DFT results

With r2SCAN molecular dynamics, we obtain for the recoil ejection of HfF from the surface of a-HfO2 with F (reconstructed) (17.19 eV recoil of HfF as a whole along the outward surface normal, 2 Hf-O and 3 Hf-F bonds to the surface, Hf 1.90 Å below the highest atom, 1.19 nm² cell, 0 K, single trajectory, departing fragment = kicked atoms plus any ligands still attached, minus any atoms that broke away) (remark: a learned potential made the glass) a maximum restoring force on the departing fragment of 8.98 eV/Å and an elevation gain of the outgoing fragment where the pull-back force peaks of 1.44 Å. With r2SCAN molecular dynamics, we obtain for the recoil ejection of GaCl from the surface of GaN(0001) surface with Cl at three-quarter coverage with respect to the top Ga layer (one trajectory at a recoil energy of 8.724 eV, collective outward-normal kick to GaCl including bridging ligands, 3 Ga-N, 1 Ga-Cl and 1 Cl-Ga surface bonds, Ga 2.12 Å below the highest atom, 1.05 nm² cell, 0 K, departing species defined as the kicked atoms and any ligands hanging on them, excluding any that split off) (remark: may be off, as the trajectory didn't conserve energy well) a maximum restoring force on the departing fragment of 5.37 eV/Å and an elevation gain of the outgoing fragment where the pull-back force peaks of 0.90 Å.